Calculated properties

Sr2Pd4PSb3 (space group P-4m2), Bi_{Sb} defect (4-fold site), 1 of 12 replaced by r2SCAN+SOC → density of states within about 0.4 eV of the Fermi energy 0.460 states/eV per atom
CrP4 (space group C2/c) by r²SCAN → density of states within about 0.4 eV of the Fermi energy 0.225 states/eV per atom
Hf3Zr3GeSi2 (space group P-62m) by r²SCAN → density of states within about 0.4 eV of the Fermi energy 0.566 states/eV per atom
Ca2Ni3CuGa4 (space group P-4m2), Ni_{Ga}[0] defect (site 3 of 3), simulation box of 30 atoms by PBEsol → density of states within about 0.4 eV of the Fermi energy 0.562 states/eV per atom
YZr3N4 (space group Cmmm), V_{Zr}[0] defect (site 1 of 2), simulation box of 32 atoms by HSE06 → density of states within about 0.4 eV of the Fermi energy 0.194 states/eV per atom
Zn3GaO4 (space group I-42m) by SOGGA → density of states within about 0.4 eV of the Fermi energy 0.106 states/eV per atom
Sn5Ge4Si (space group C2), Pb_{Sn} defect (site 4 of 5), 1 of 15 replaced by BEEF-vdW → density of states within about 0.4 eV of the Fermi energy 0.105 states/eV per atom
Cu6SnO8 (space group Fm-3m), Cu_{i}[0] defect, simulation box of 30 atoms by HSE06 (remark: doubtful: the run may have ended in a false, metastable or unconverged electronic or spin state) → density of states within about 0.4 eV of the Fermi energy 0.334 states/eV per atom
Fe4Pt5Ni4 (space group P-1), Fe_{Pt}[0] defect (next to 4 Fe and 8 Pt), simulation box of 26 atoms by HSE06 → density of states within about 0.4 eV of the Fermi energy 0.308 states/eV per atom, spin polarization P close to the Fermi level -23.85 %, total magnetic moment per cell 41.09 Bohr magnetons, largest atomic spin magnetic moment 3.577 Bohr magnetons
TiNb2Mo6 (space group P-31m) by r2SCAN+rVV10 → density of states within about 0.4 eV of the Fermi energy 0.681 states/eV per atom
VRh7 (space group Fm-3m), Vac_{Rh}[0] defect (next to 10 Rh and 2 V), simulation box of 32 atoms by SCAN+rVV10 → density of states within about 0.4 eV of the Fermi energy 1.061 states/eV per atom
Rh2Pd (space group I4/mmm), Ni substituting for Rh, 1 in 18 by OFR2 → density of states within about 0.4 eV of the Fermi energy 1.593 states/eV per atom, spin polarization P close to the Fermi level 0.15 %, total magnetic moment per cell 5.206 Bohr magnetons, largest atomic spin magnetic moment 0.905 Bohr magnetons
LaYNi4Ga2 (space group P-6m2), La_{Ni}[0] defect (next to 3 Ga, 1 La, 3 Ni and 3 Y), simulation box of 32 atoms by LDA → density of states within about 0.4 eV of the Fermi energy 0.696 states/eV per atom
Hf3SSe3Te2 (space group P3m1), Sb_{S} defect, 1 of 4 replaced by r2SCAN+D3(BJ) → density of states within about 0.4 eV of the Fermi energy 0.196 states/eV per atom
Ba2CuO3 (space group Immm), Y_{Ba} defect, x_Y = 10% by LDA → density of states within about 0.4 eV of the Fermi energy 0.179 states/eV per atom
LaPtPdAl2 (space group P4/nmm), V_{Pt}[0] defect, simulation box of 30 atoms by r²SCAN → density of states within about 0.4 eV of the Fermi energy 0.645 states/eV per atom
Y2TeSe (space group P4mm), V_{Se}[0] defect, simulation box of 32 atoms by PBEsol → density of states within about 0.4 eV of the Fermi energy 0.512 states/eV per atom
FeCo2Pt (space group P4/mmm) by r²SCAN → density of states within about 0.4 eV of the Fermi energy 0.708 states/eV per atom, spin polarization P close to the Fermi level -66.71 %, largest atomic spin magnetic moment 3.175 Bohr magnetons
Mn2Pd3 (space group I4/mmm), Pt substituting for Pd (next to 5 Mn and 9 Pd), 6.67% Pt by HSE06 (remark: not the ground state; doubtful: the cells may differ in a second way, such as a distortion that only some of them made, so their differences needn't come from the stated change) → density of states within about 0.4 eV of the Fermi energy 0.252 states/eV per atom, spin polarization P close to the Fermi level -15.11 %
Ru3Pt (space group P6_3/mmc) by GAM → density of states within about 0.4 eV of the Fermi energy 1.283 states/eV per atom
LaHfAu2Ga2 (space group Amm2) by AM05 → density of states within about 0.4 eV of the Fermi energy 0.624 states/eV per atom
Y3Ni7Ge4 (space group C2/m), V_{Y}[0] defect (site 2 of 2), simulation box of 28 atoms by r2SCAN-L → density of states within about 0.4 eV of the Fermi energy 0.696 states/eV per atom
C15 TiCo2 (space group Fd-3m), Al_{Co} defect, 1 of 16 replaced by OFR2 → density of states within about 0.4 eV of the Fermi energy 1.373 states/eV per atom
MgCu2Zn10 (space group P-1), neutral Cu vacancy, 26-atom cell by PBEsol → density of states within about 0.4 eV of the Fermi energy 0.302 states/eV per atom
Hf2Pt9Bi (space group P4/mmm), neutral Hf-on-Pt antisite (site 3 of 4), 24-atom cell by r²SCAN → density of states within about 0.4 eV of the Fermi energy 0.462 states/eV per atom
Sr2Pt4Zn3Ga (space group C222), Mn_{Pt} defect (site 1 of 3), 1 of 12 replaced by PBEsol → density of states within about 0.4 eV of the Fermi energy 0.420 states/eV per atom, spin polarization P close to the Fermi level -11.90 %, total magnetic moment per cell 3.576 Bohr magnetons, largest atomic spin magnetic moment 3.641 Bohr magnetons
Hf4O (space group C2/c), Zr_{Hf} defect (14-fold site), 1 of 24 replaced by PBEsol → density of states within about 0.4 eV of the Fermi energy 0.618 states/eV per atom
PdAgZn2 (space group Fm-3m), Cu_{Pd} defect, 1 of 8 replaced by PBEsol → density of states within about 0.4 eV of the Fermi energy 0.291 states/eV per atom
MnPt4Pd3 (space group C2/m), Fe_{Pd} defect (next to 4 Mn and 8 Pt), 1 of 12 replaced by PBEsol → density of states within about 0.4 eV of the Fermi energy 1.157 states/eV per atom, spin polarization P close to the Fermi level 17.09 %, total magnetic moment per cell 21.1 Bohr magnetons, largest atomic spin magnetic moment 3.601 Bohr magnetons
VMoO5 (space group Cm) by r²SCAN → density of states within about 0.4 eV of the Fermi energy 0.215 states/eV per atom
Mg4IrCu3 (space group P4/mmm) by r²SCAN → density of states within about 0.4 eV of the Fermi energy 0.360 states/eV per atom
Zr2Pt2SSe7 (space group P3m1) by r2SCAN+D3(BJ) → density of states within about 0.4 eV of the Fermi energy 0.140 states/eV per atom